Simulation summary

r2SCAN gives the Mg-Ni-In compound MgNi₄In₈ in I4/mmm, no. 139 an incompressibility of 90 GPa. r2SCAN predicts that Cu2ZnSnSe4 in I-42m has an incompressibility of 64 GPa. r2SCAN gives Li₄Sr₃Si₂N₆ in C2/m, no. 12 an incompressibility of 99 GPa. r²SCAN+rVV10 gives tritin octafluoride in P2₁/c, no. 14 an incompressibility of 32 GPa. r2SCAN predicts that the Ni-Au-Al compound Ni₅AuAl₆ in Cmmm, no. 65 has an incompressibility of 170 GPa. r2SCAN predicts that lithium tantalate in P1̄, no. 2 has an incompressibility of 78 GPa. Experimentally, LiTaO3 (trigonal, R3c) has a bulk modulus of 126.36 GPa (298 K, Hill average of measured adiabatic single-crystal elastic constants). r2SCAN gives the Zr-Ti-Al compound Zr₃TiAl₈ in R3m, no. 160 an incompressibility of 121 GPa. r²SCAN+U predicts that CrTa₃(PO₄)₆ in R3, no. 146 has an incompressibility of 68 GPa. r2SCAN predicts that Sr₂(NO₃)(OH)₃ in P6̄2m, no. 189 has an incompressibility of 61 GPa. r²SCAN+rVV10 gives C₁₂H₁₂N₄NiO₄ in Fddd, no. 70 an incompressibility of 24 GPa. r²SCAN+rVV10 gives Y2ZrSb3 in I4/mmm an incompressibility of 76 GPa. r2SCAN predicts that CaAgF4 in I4/mcm has an incompressibility of 81 GPa. r2SCAN predicts that the Cu-Au-In compound CuAuIn in Imma, no. 74 has an incompressibility of 106 GPa. r2SCAN gives the Zr-Al-Pb compound Zr₅AlPb₂ in I4/mcm, no. 140 an incompressibility of 107 GPa. r2SCAN gives La2Ir4Ge3P in P-4m2 an incompressibility of 166 GPa. r²SCAN+U predicts that RbCoF4 in P-1 has an incompressibility of 25 GPa. r2SCAN gives Sc5ZnIn3 in P63/mcm an incompressibility of 72 GPa. r2SCAN gives nickel indium sulfide (NiInS₂) in Cc, no. 9 an incompressibility of 70 GPa. r²SCAN+U gives iron aluminum titanium oxide (FeAlTiO₅) in Cmc2₁, no. 36 an incompressibility of 201 GPa. r2SCAN gives the Cr-Ni compound CrNi in P4/mmm, no. 123 an incompressibility of 159 GPa. r2SCAN predicts that Ag12Zn3Sn in P4/mmm has an incompressibility of 100 GPa. r2SCAN predicts that V2Co3Si in P63/mmc has an incompressibility of 175 GPa. r2SCAN predicts that scandium cobalt rhodium boride (ScCo₂RhB) in P4/mmm, no. 123 has an incompressibility of 174 GPa. r2SCAN predicts that ruthenium phosphide (Ru₃P₂) in P3̄m1, no. 164 has an incompressibility of 237 GPa.